DFT results

monoclinic Ge5As2Te in C2/m was studied in r2SCAN+rVV10, where its first-step O2 uptake by mass equals 10.0 %. cubic Ba2ScIrO6 in Fm-3m was studied in r²SCAN, where its magnetic moment per atom equals 0.20 Bohr magnetons per atom. Within r²SCAN, hexagonal Ca2LuN2 in P6_3/mmc is found to have a magnetic moment per atom of 0.00 Bohr magnetons per atom. Within r²SCAN, CsAgF2 in P3121 is found to have an atomic volume of 22.5 Å^3/atom. Within r2SCAN+U, monoclinic Rb2K2V4O11 in C2 (remark: the magnetic order is undecided) is found to have a magnetic moment per atom of 0.11 Bohr magnetons per atom. Within r2SCAN+rVV10, trigonal Th2NCl2 in P-3m1 is found to have a mass per unit volume of 7.92 g/cc, a formation energy ΔEcp relative to the most competing phases of 121 meV atom⁻¹, a crystal binding energy relative to isolated atoms of 6.06 eV per atom and an electronic density of states at the Fermi level N(EF) of 0.57 per eV per atom. hexagonal CrIr3 in P6_3/mmc (NM calculation) was studied in r²SCAN, where its shear modulus μ equals 196 GPa and its Young modulus equals 499 GPa. cubic ordered Cd0.25Zn0.75Se in P-43m was studied in r²SCAN, where its atomic volume equals 24.2 Å^3/atom.